DFT results

harmonic transition-state theory on rev-vdW-DF2 gives the reaction cyclo[CH2CH2CH2CH2CHCH]* → cyclo[CH2CH2CH2CHCHCH]* + H* on Al-terminated Al3Ti(110) (remark: this method missed its lab check on barriers; a lower minimum than the products' lies just after the saddle) a log₁₀(k_−1/s⁻¹), reverse step, per site with θ = 1 for each reacting adsorbate, T = 300 °C of 5.4.
PBE0-D3(BJ) predicts that gaseous Cu(acac)(SMe2) (acac: acetylacetonato) has a total dipole moment of 3.21 D, a HOMO energy level of -5.54 eV, a calculated HOMO/LUMO gap, ΔE_H-L of 5.01 eV, a vibrational zero-point energy of 498.5 kJ/mol, a standard entropy S° at 298 K of 522 J/(mol K) and a harmonic frequency of the mode with the highest IR intensity of 1655 cm⁻¹.
r2SCAN+rVV10//rev-vdW-DF2 gives bond scission in SiBrCl2* yielding SiBrCl* + Cl* on hexagonal MoSi2(10-11) terminated by Si atoms (remark: the same calculation in rev-vdW-DF2 missed its lab check; the surface itself rearranges) a transition-state energy relative to the adsorbed reactant of 0.30 eV.
r2SCAN+rVV10 predicts that RuO4 adsorbed on W(110)-(2×1)-O with 0.5 ML O in threefold hollows (coverage 0.88 per nm², intact) (remark: at best metastable, as a reacted form is lower in r2SCAN+rVV10) has a minimum O-W distance between adsorbate O and surface W of 1.89 Å and a largest Δr(Ru–O) upon adsorption of 0.286 Å.
r2SCAN-D4/SMD//B3LYP-D4 with no outer waters predicts that the aqueous conversion of [Ti(OH)(H2O)5]³⁺ (octahedral, singlet) to [Ti(OH)(H2O)6]³⁺ (pentagonal bipyramidal, singlet) (balanced by liquid water) (remark: not checked against measurements) has a ΔG° at 25 °C of 8.9 kJ/mol.
rev-vdW-DF2//r2SCAN+rVV10 gives ZrCp(NMe2)3 adsorbed on bare monoclinic HfO2(-111) (coverage 0.76 per nm², intact) (remark: not checked against measurements) an E_ads (negative for stable adsorption) of -2.45 eV.
PBEsol at r2SCAN's lattice predicts that the H interstitial adjacent to a Li-for-Zn substitution in IGZO (P2/m, No. 10) (Ga and Zn ordered in rows, charge 0, C1 symmetry) has a H–O bond length at the defect of 1.027 Å, a H...O separation between the hydrogen of the defect and the closest acceptor it points towards of 1.61 Å and a Li–H bond length at the defect of 1.823 Å.
HSE06-D3(BJ)//r2SCAN+rVV10 gives the etch step CHF3(g) → CHF2 (on 1 O and 1 Zr) + F (on 2 Zr) (CHF3 breaking its C-F bond) on clean (-111) facet of m-ZrO2 (1.33 nm² cell) (remark: not checked against measurements) an adsorption energy before reaction (negative if bound) of -0.59 eV and an energy of reaction, separated reactants to product of -2.22 eV.
r2SCAN-D4//ωB97X-D3(BJ) gives the gas-phase dissociative electron attachment e⁻ + Se(NH2)(NEtMe) → Se(NH2)⁻ + NEtMe (remark: not checked against measurements) a 0 K thermochemical threshold energy of 0.43 eV.
r2SCAN+rVV10//rev-vdW-DF2 predicts that the dissociation of adsorbed CH3C(CH2)CH2 into adsorbed CH3C(CH)CH2 and H on the Al/Rh-terminated RhAl(110) surface (remark: not checked against measurements) has a ΔE_rxn (species adsorbed separately) of 0.23 eV.
r2SCAN+rVV10 predicts that H2S adsorbed on bare zinc-blende ZnS(110) (coverage 0.82 per nm², intact) has a deformation energy of the surface of 0.22 eV, an adsorbate distortion energy of 0.01 eV, a ΔE_int of the deformed adsorbate and slab of -1.07 eV, a nonlocal dispersion contribution to the adsorption energy of -0.16 eV, a ΔE_ZPE on adsorption of 0.08 eV and a highest harmonic wavenumber of the adsorbate of 2492 cm⁻¹.
rev-vdW-DF2//r2SCAN+rVV10 predicts that the reaction O-H* + AlEt3 → O-AlEt2* + C2H6 (first ligand exchange) on α-cristobalite SiO2(101) with 4.9 single silanols per nm² (1.63 nm² cell) (remark: r2SCAN+rVV10 missed its lab check on barriers) has an activation barrier from the adsorbed state of 0.51 eV, an E_TS − E(separated reactants) of -0.64 eV and an energy barrier of the reverse surface reaction, from adsorbed products of 1.69 eV.
RPBE + dilute-defect thermodynamics predicts that a Si-on-W antisite in pentatungsten trisilicide (I4/mcm, No. 140) (site of multiplicity 4 and symmetry -42m) (remark: not checked against measurements) has an E_f^eff (300 °C, stoichiometric) of 1.56 eV, an effective defect formation energy E_f,eff from the local Arrhenius slope of concentration at 300 °C, off-stoichiometric with 0.2 at.% excess Si of 0.61 eV and an effective defect formation energy E_f,eff from the local Arrhenius slope of concentration at 300 °C, off-stoichiometric with 0.2 at.% excess W of 1.92 eV.
ωB97M-V//ωB97X-D3(BJ) gives gaseous ZrOI2 (name: diiodooxozirconium) (remark: not checked against measurements) a first vertical ionization energy of 9.90 eV, an adiabatic IP of 9.22 eV and an EA_adiab of 2.30 eV.
rev-vdW-DF2 gives the band of the antisymmetric Si-C stretch of CH3 bonded to Si (mixed with the rock of CH3 bonded to Si; one mode per cell) at the reacting site after the step N-H* + SiMe3(NMe2) → N-SiMe3* + HNMe2 on NH2/H-terminated AlN(10-10) (one NH2 on each surface Al, one H on each surface N) (0.9 nm² cell) (remark: the product may have lower forms) a mean internuclear distance r of the bonds taking part in the stretch of 1.886 Å.
rev-vdW-DF2//r2SCAN+rVV10 gives the reaction SiMe3(NMe2) → SiMe3* + NMe2* (SiMe3(NMe2) = (dimethylamino)trimethylsilane) on Mo(110)-(2×1)-O (0.5 ML, threefold hollow sites) (1.12 nm² cell) (remark: r2SCAN+rVV10 missed its lab check on barriers) an E_a from the adsorbed state of 0.57 eV and an energy of the transition state with respect to the separated reactants of -0.16 eV.